First-principles data

Within r2SCAN+rVV10//rev-vdW-DF2, CH3CHI adsorbed on Mo(110) precovered with 2.9 (CH3)3CN per nm² (1.75 nm² cell) (remark: the same calculation in rev-vdW-DF2 missed its lab check on clean surfaces) is found to have an energy of formation from CH4(g), HI(g) and H2(g) of 2.54 eV.

Within HSE06 hybrid DFT, interstitial C near the interface of nitrided SiO2 on 4H-SiC(11-20) (7.3 Å into the 4H-SiC from interface 2, bonded to 1 C + 2 Si at charge +2, bonded to 1 C + 3 Si at charge -2, Fermi level at the VBM of 4H-SiC, against graphite) (remark: one site in one model; not checked against measurements) is found to have a defect formation energy E_f for q = +2 of 4.15 eV, a defect formation energy E_f for q = +1 of 5.03 eV, a defect formation energy E_f for q = 0 of 6.56 eV, a defect formation energy E_f for q = -1 of 9.16 eV and a defect formation energy E_f for q = -2 of 12.01 eV.

interstitial F near the interface of amorphous HfO2 on amorphous InGaZn4O7 (6.1 Å into the amorphous InGaZn4O7 from interface 1, bonded to 1 In + 1 Zn at charge -1, Fermi level at the VBM of amorphous InGaZn4O7, against F2 molecules) was studied in HSE06 hybrid DFT (remark: one site in one model; not checked against measurements), where its defect formation energy E_f for q = -1 equals -0.14 eV.

Within rev-vdW-DF2, atomic O on Rh(100) (remark: this method missed its lab check) is found to have a formation energy ΔEf with respect to gaseous H2O and H2 of 0.24 eV.

Within rev-vdW-DF2, CHNH on η2-CuAl(001) with mixed Al/Cu termination (cell axes ordered b < c < a) (remark: this method missed its lab check) is found to have an energy of formation from CH4(g), NH3(g) and H2(g) of 0.91 eV.

Within HSE06 hybrid DFT, an O-vacancy defect near the HfO2(100) (orthorhombic)/SiO2 (amorphous) interface (4.5 Å into the orthorhombic HfO2 from interface 1, at a site bonded to 3 Hf, Fermi level at the VBM of orthorhombic HfO2, against O2 molecules) (remark: one site in one model; a nearby site is lower; a lower state of another sort isn't counted; not checked against measurements) is found to have a defect formation energy E_f for q = +2 of -1.57 eV.

interstitial O near the interfaces of the Si(110)/SiO2/HfO2 stack (7.1 Å into the Si from interface 1, the upper (110) face of Si against SiO2, bonded to 2 Si at charge 0, Fermi level at the VBM of Si, against O2 molecules) was studied in r2SCAN meta-GGA (remark: one site in one model; not checked against measurements), where its defect formation energy E_f for q = 0 equals -2.88 eV.

Within DD-PBE0, Cl interstitial in amorphous Ga-Zn-O (Ga:Zn = 2:1) (at a site where it rests at charge -1 as a chloride ion, with Cl bonded to Ga at 2.21 Å, Fermi level at the conduction band minimum, against ½Cl2) (remark: a learned potential made the glass; not checked against measurements; one site in one model) is found to have an E^f (q = -1) of -2.45 eV.

Within HSE06 hybrid DFT, O interstitial in amorphous In-Zn-O (In:Zn = 5:1) (at a site where it rests at charge 0 as a peroxide ion, with O bonded to In at 2.19 Å, In at 2.20 Å, In at 2.64 Å, and O bonded to In at 2.13 Å, In at 2.29 Å, Fermi level at the conduction band minimum, against ½O2) (remark: a learned potential made the glass; not checked against measurements, and a related check on crystals missed; a single hole may be bound too weakly; one site in one model; a lower form of another sort isn't counted) is found to have an E^f (q = -1) of 0.62 eV.

interstitial H near the interfaces of the Si(001)/SiO2/Hf0.5Zr0.5O2 stack (3.1 Å into the amorphous Hf0.5Zr0.5O2 from interface 2, the first interface of SiO2 with Hf0.5Zr0.5O2, bonded to 1 O at charge +1, bonded to 2 Hf + 1 Zr at charge -1, Fermi level at the VBM of Si, against H2 molecules) was studied in HSE06 hybrid DFT (remark: one site in one model; the H stays a proton, with its electrons on the stack's own atoms; not checked against measurements), where its defect formation energy E_f for q = 0 equals 0.74 eV.

tungsten on the gallium site near the interface of a-Al2O3 on a-InGaZnO4 (0.6 Å into the amorphous InGaZnO4 from interface 2, at a site bonded to 5 O, Fermi level at the VBM of amorphous InGaZnO4, against bcc W and α-Ga) was studied in HISS (remark: one site in one model; not converged with the cell's size; an unsure charge correction; a hybrid's energy for a metal is a doubtful reference; not checked against measurements), where its defect formation energy E_f for q = +3 equals -9.72 eV.

Within rev-vdW-DF2, atomic H on AlCl-precovered (6.6 nm⁻²) Al/Co-terminated CoAl(110) (0.91 nm² cell) (remark: this method missed its lab check on clean surfaces) is found to have a ΔEf (vs. H2(g)) of -0.61 eV and a weakening of adsorption relative to the clean surface (positive if weaker) of 0.12 eV.

HCO adsorbed on Ir(211) precovered with 1.8 CH2CHCH2 per nm² (1.09 nm² cell) was studied in r2SCAN+rVV10//rev-vdW-DF2 (remark: the same calculation in rev-vdW-DF2 missed its lab check on clean surfaces), where its energy of formation from CH4(g), H2O(g) and H2(g) equals 0.78 eV and its weakening of adsorption relative to the clean surface (positive if weaker) equals 0.08 eV.

Within r2SCAN+rVV10//rev-vdW-DF2, atomic H on Al(CH3)-precovered (5.3 nm⁻²) Al/Ni-terminated NiAl(110) (0.94 nm² cell) (remark: the same calculation in rev-vdW-DF2 missed its lab check on clean surfaces) is found to have a ΔEf (vs. H2(g)) of -0.30 eV and a weakening of adsorption relative to the clean surface (positive if weaker) of 0.15 eV.

Within HISS, Al substituting for Si near the SiO2/Al0.25Ga0.75N interfaces on both polar faces (5.7 Å into the amorphous SiO2 from interface 2, the N face, (000-1), of Al0.25Ga0.75N against SiO2, at a site bonded to 4 O, Fermi level at the VBM of Al0.25Ga0.75N, against fcc Al and Si) (remark: one site in one model; includes a wider rearrangement of the stack; not converged with the cell's size; a hybrid's energy for a metal is a doubtful reference; not checked against measurements) is found to have a defect formation energy E_f for q = +2 of 0.64 eV.

TaCl/Al-terminated Al3Ta(110) with an I precoverage of 2.9 nm⁻² (1.4 nm² cell) was studied in optB88-vdW//rev-vdW-DF2 (remark: the same calculation in rev-vdW-DF2 missed its lab check on clean surfaces; an adsorbed state may be short-lived), where its E_form (ref. Ta(s), HCl(g), H2(g)) equals -0.78 eV and its weakening of adsorption relative to the clean surface (positive if weaker) equals -0.46 eV.

Within HSE06 (relaxed in HSE06), Cl on O's site in amorphous In-Ga-Zn oxide (In:Ga:Zn = 5:1:6) (at an O site originally bonded to Ga at 1.87 Å, Zn at 2.02 Å, Zn at 2.10 Å, Zn at 2.14 Å, Fermi level at the conduction band minimum, against ½Cl2 and ½O2) (remark: a learned potential made the glass; not checked against measurements; one site in one model; may include the glass's own relaxation; includes a lasting rearrangement of the glass) is found to have an E^f (q = +1) of 0.67 eV.

cyclo[CCHCHCHCH] adsorbed on Si/Ti-terminated Ti5Si3(0001) was studied in RPBE//rev-vdW-DF2 (remark: the same calculation in rev-vdW-DF2 missed its lab check; the program warned about an electronic state), where its formation energy ΔEf with respect to gaseous CH4 and H2 equals 5.99 eV.

cyclo[CH(SiCl2)CHCHCHCH] adsorbed on a Si/Ti-terminated C54-TiSi2(131) slab (axes a < b < c) was studied in RPBE//rev-vdW-DF2 (remark: the same calculation in rev-vdW-DF2 missed its lab check; some starts fell apart, so it may be short-lived), where its formation energy referenced to gas-phase HCl, SiH4, CH4 and H2 equals 4.24 eV.

O(ads) on Ru(10-15) predosed with O to 8.9 atoms per nm² (1.69 nm² cell) was studied in optB88-vdW//rev-vdW-DF2 (remark: the same calculation in rev-vdW-DF2 missed its lab check on clean surfaces; the layer rearranges into a lower form than its reference; the search may have missed a lower arrangement of the layer), where its formation energy ΔEf with respect to gaseous H2O and H2 equals 0.27 eV.

Within HSE06 hybrid DFT, C_i near the Al2O3/4H-SiC(0001) interface (1.1 Å into the amorphous Al2O3 from interface 1, the Si face, (0001), of 4H-SiC against Al2O3, bonded to 1 Al + 2 O at charge +2, bonded to 3 Al + 1 O at charge -2, Fermi level at the VBM of 4H-SiC, against graphite) (remark: one site in one model; its depth differs with its charge; not checked against measurements) is found to have a defect formation energy E_f for q = -1 of 6.84 eV.

SiH2Cl adsorbed on the F-precovered (16.9 nm⁻²), Si-terminated (112) surface of tetragonal MoSi2 (1.24 nm² cell) was studied in rev-vdW-DF2 (remark: this method missed its lab check on clean surfaces; the surface itself rearranges; the layer rearranges into a higher form than its reference, and a lower one may exist; the layer has a lower arrangement that the search missed; may include a further rebuilding of the surface), where its energy of formation from SiH4(g), HCl(g) and H2(g) equals -0.02 eV.

atomic H adsorbed on Si-terminated IrSi(011) (axes b < a < c) precovered with 5.1 F per nm² (1.57 nm² cell) was studied in r2SCAN+rVV10//rev-vdW-DF2 (remark: the same calculation in rev-vdW-DF2 missed its lab check on clean surfaces), where its ΔEf (vs. H2(g)) equals -0.76 eV and its weakening of adsorption relative to the clean surface (positive if weaker) equals -0.23 eV.

Within r2SCAN+rVV10//rev-vdW-DF2, cyclo-CH(CH3)CH2N(CH3)2SiO adsorbed on Ni(111) (remark: the same calculation in rev-vdW-DF2 missed its lab check) is found to have a formation energy with respect to gaseous CH4, NH3, SiH4, H2O and H2 of 2.20 eV.